First-principles data

CrO4V-III, -1.5% uniaxial strain along [001], other dimensions held by PBE+U → magnetic moment per atom 0.50 μB per atom